DFT results

When the gas-phase formation of RuOClF3 and HF from RuOF4 and HCl by protonolysis is calculated with transition-state theory with Eckart tunneling on ωB97M-V//ωB97X-D3(BJ) (remark: this method missed its lab check on rates; part of the path wasn't followed, so the barrier may be higher), the log10 rate constant (cm3 molecule-1 s-1, 100 °C, high-P limit) is -19.3, the log10 rate constant (cm3 molecule-1 s-1, 200 °C, high-P limit) is -18.0, the log10 rate constant (cm3 molecule-1 s-1, 300 °C, high-P limit) is -17.1 and the log10 rate constant (cm3 molecule-1 s-1, 400 °C, high-P limit) is -16.4.
We ran transition-state theory with Eckart tunneling on r2SCAN-D4//ωB97X-D3(BJ) on the gas-phase reaction MoOF4 + SiH(OSiH3)3 → MoO(Si(OSiH3)3)F3 + HF (second reactant: a molecular model of a hydride; surface modeled: silica) (remark: not checked against measurements; another of the model's groups binds in the highest saddle, which may lie too low) and found that its log10 rate constant (cm3 molecule-1 s-1, 100 °C, high-P limit) is -36.6, its log10 rate constant (cm3 molecule-1 s-1, 200 °C, high-P limit) is -32.1, its log10 rate constant (cm3 molecule-1 s-1, 300 °C, high-P limit) is -29.1 and its log10 rate constant (cm3 molecule-1 s-1, 400 °C, high-P limit) is -27.0.
When the gas-phase oxidative addition CoCp(CO) + NH3 → CoH(NH2)Cp(CO) is calculated with transition-state theory with Eckart tunneling on ωB97M-V//ωB97X-D3(BJ) (remark: this method missed its lab check on rates; needs a change of spin, so may be far slower; may be far slower at low pressure), the log10 k_HPL (singlet pathway, T = 100 °C, k in cm³/molecule/s) is -29.4, the log10 k_HPL (singlet pathway, T = 200 °C, k in cm³/molecule/s) is -26.2, the log10 k_HPL (singlet pathway, T = 300 °C, k in cm³/molecule/s) is -24.1 and the log10 k_HPL (singlet pathway, T = 400 °C, k in cm³/molecule/s) is -22.6.
When the ligand redistribution SiH2Cl2(g) + BH3(g) → SiH3Cl(g) + BH2Cl(g) is calculated with transition-state theory with Eckart tunneling on PW6B95-D3(BJ)//ωB97X-D3(BJ) (remark: not checked against measurements), the log10 rate constant (cm3 molecule-1 s-1, 100 °C, high-P limit) is -18.0, the log10 rate constant (cm3 molecule-1 s-1, 200 °C, high-P limit) is -17.0, the log10 rate constant (cm3 molecule-1 s-1, 300 °C, high-P limit) is -16.3 and the log10 rate constant (cm3 molecule-1 s-1, 400 °C, high-P limit) is -15.8.
When the ligand redistribution SiCl(CH3)3(g) + AlH3(g) → SiHCl(CH3)2(g) + AlH2(CH3)(g) is calculated with transition-state theory with Eckart tunneling on r2SCAN-D4//ωB97X-D3(BJ) (remark: not checked against measurements), the log10 rate constant (cm3 molecule-1 s-1, 100 °C, high-P limit) is -25.1, the log10 rate constant (cm3 molecule-1 s-1, 200 °C, high-P limit) is -22.8, the log10 rate constant (cm3 molecule-1 s-1, 300 °C, high-P limit) is -21.2 and the log10 rate constant (cm3 molecule-1 s-1, 400 °C, high-P limit) is -20.1.
When the addition OsO4(g) + CH4(g) → OsO2(CH3O)(OH)(g) is calculated with transition-state theory with Eckart tunneling on PW6B95-D3(BJ)//ωB97X-D3(BJ) (remark: not checked against measurements; may be far slower at low pressure), the log10 rate constant (cm3 molecule-1 s-1, 100 °C, high-P limit) is -36.5, the log10 rate constant (cm3 molecule-1 s-1, 200 °C, high-P limit) is -31.4, the log10 rate constant (cm3 molecule-1 s-1, 300 °C, high-P limit) is -28.0 and the log10 rate constant (cm3 molecule-1 s-1, 400 °C, high-P limit) is -25.6.
We ran transition-state theory with Eckart tunneling on r2SCAN-D4//ωB97X-D3(BJ) on the gas-phase reaction WF6 + SiH(NH2)3 → WHF5 + SiF(NH2)3 (second reactant: a molecular model of a hydride on nitride; surface modeled: silicon nitride) (remark: not checked against measurements; part of the path wasn't followed, so the barrier may be higher) and found that its log10 rate constant (cm3 molecule-1 s-1, 100 °C, high-P limit) is -20.9, its log10 rate constant (cm3 molecule-1 s-1, 200 °C, high-P limit) is -19.6, its log10 rate constant (cm3 molecule-1 s-1, 300 °C, high-P limit) is -18.8 and its log10 rate constant (cm3 molecule-1 s-1, 400 °C, high-P limit) is -18.2.
We ran transition-state theory with Eckart tunneling on ωB97M-V//ωB97X-D3(BJ) on the gas-phase abstraction Ru(C2H5)Cp(CO)2 + NH2 → Ru(CH3CH)Cp(CO)2 + NH3 (remark: not checked against measurements) and found that its log10 rate constant (cm3 molecule-1 s-1, 100 °C, high-P limit) is -14.6, its log10 rate constant (cm3 molecule-1 s-1, 200 °C, high-P limit) is -14.3, its log10 rate constant (cm3 molecule-1 s-1, 300 °C, high-P limit) is -14.1 and its log10 rate constant (cm3 molecule-1 s-1, 400 °C, high-P limit) is -14.0.